PBEsol predicts that wurtzite MgTe (space group P63mc) (-3% biaxial strain in the (10-10) plane) has a hole effective mass m_h* harmonically averaged over directions of 0.428 mₑ.
mBJ gives Lu2CH2 (space group I-4m2) (on the lattice of Y2CH2) a hole effective mass m_h* harmonically averaged over directions of 0.633 mₑ.
PBEsol gives ZnSiN2 (space group R3m, no. 160) (at a pressure of 10 GPa) a hole effective mass m_h* harmonically averaged over directions of 0.636 mₑ.
PBEsol gives KBaPbNbO6 (space group F-43m, no. 216) (remark: doubtful) a hole effective mass m_h* harmonically averaged over directions of 1.414 mₑ.
LDA predicts that Si2GeO6 (space group C2, no. 5) (+3% (001) biaxial strain) (remark: doubtful) has a hole effective mass m_h* harmonically averaged over directions of 3.446 mₑ.
PBEsol gives CdZnHf4O10 (space group Amm2) (on the lattice of CdZnGe4O10) a hole effective mass m_h* harmonically averaged over directions of 1.433 mₑ.
WC gives vacancy-ordered double perovskite Cs2PtCl6 (+1.5% (001) biaxial strain) (remark: doubtful) a hole effective mass m_h* harmonically averaged over directions of 3.278 mₑ.
LDA gives ZrI4 (space group P-43m, no. 215) (+2% (001) biaxial strain) (remark: doubtful) a hole effective mass m_h* harmonically averaged over directions of 1.000 mₑ.
PBE gives CdLaScO4 (space group I4mm, no. 107) a hole effective mass m_h* harmonically averaged over directions of 1.148 mₑ.
PBEsol predicts that Li6NbAsO8 (space group P2) (+3% uniaxial strain along [010], other dimensions held) (remark: doubtful) has a hole effective mass m_h* harmonically averaged over directions of 1.913 mₑ.
LAK predicts that TiO2 (space group Fd-3m) (+2.4% biaxial strain in the (001) plane) (remark: doubtful) has a hole effective mass m_h* harmonically averaged over directions of 1.367 mₑ. In the lab, unstrained TiO2 (anatase, I41/amd) shows a hole mass of 0.8 m_e.
GLLB-SC gives CdZn5S6 (space group P3m1, no. 156) (at a pressure of 0.5 GPa) a hole effective mass m_h* harmonically averaged over directions of 0.653 mₑ.